Computed values

LAK on r2SCAN geometries run on Ga-Zn-O in the amorphous phase (Ga:Zn at. ratio 5:1), O atom (bonded to 2 Ga and 1 Zn; 3.23 Å from the defect) at an O vacancy (charge +2; the missing O was bonded to 3 Ga; nearest metals Ga at 1.7 Å, Ga at 2.4 Å, Ga at 2.7 Å, Ga at 2.9 Å and Ga at 3.2 Å) (remark: such values missed their lab check; a learned potential made the glass) finished: ¹⁷O quadrupolar coupling constant C_Q = 4.90 MHz
r2SCAN meta-GGA run on amorphous InGaZnO_x (In/Ga/Zn molar ratio 1/2/1), O atom (bonded to 2 In, 1 Ga and 1 Zn; 2.75 Å from the defect) at an O vacancy holding one H (charge +1; as H on metal; the missing O was bonded to 1 In and 2 Zn; nearest metals Zn at 1.9 Å, In at 1.9 Å, Zn at 1.9 Å, Ga at 3.5 Å and Ga at 3.7 Å) (remark: such values missed their lab check; a learned potential made the glass; includes a lasting rearrangement of the glass) finished: ¹⁷O quadrupolar coupling constant C_Q = -1.70 MHz, EFG asymmetry parameter η = 0.60